formula & space group & system & theory & remark & result \\
\hline
(100) orthorhombic ordered Ga$_{0.5}$Al$_{0.5}$N surface & Pca2$_1$ & 5.4 Å thin film & HSE06@PBE & - & theoretical band gap 3.41 eV \\
(10-10) trigonal As$_2$Ga$_3$Sb surface & P31m & 18.5 Å thin film & TASK & - & theoretical band gap 1.24 eV \\
Au6In & P4/mmm & Ga substituting for In, 1 in 4 & HISS & doubtful & density of states within about 0.4 eV of the Fermi level 0.257 states/eV per atom \\
(100) orthorhombic Pt$_2$SiY surface & Pnma & 10.9 Å thin film & v2-sregTM & - & work function 4.81 eV \\
triclinic C$_6$TiZr$_5$ & P-1 & carbon-site oxygen (OC) (next to 6 Zr), 1 in every 18 substituted & r2SCAN meta-GGA & - & lattice constant a 3.290 Å; lattice constant b 6.577 Å; lattice constant c 7.354 Å; mean distance from the doped site to its 6 nearest neighbours 2.378 Å; change in volume per atom -0.329 % \\
(10-10) rhombohedral Bi$_2$Li$_4$Sr surface & R-3m & 4.1 Å thin film & rev-vdW-DF2 & doubtful: it includes the strain energy of another functional's geometry & surface energy 0.73 J/m2 \\
orthorhombic Pb$_3$S$_5$Sn$_2$ & Immm & neutral hydrogen interstitial ($\mathrm{H_{i}}$), 30-site supercell, all Δμ = 0 relative to the elemental phases & r2SCAN meta-GGA & - & formation energy 1.17 eV \\
tetragonal Ba$_4$Pd$_2$Pt & I-42d & platinum-site gold (AuPt), 1 in every 4 substituted & r2SCAN meta-GGA & - & density of states within about 0.4 eV of the Fermi level 0.551 states/eV per atom \\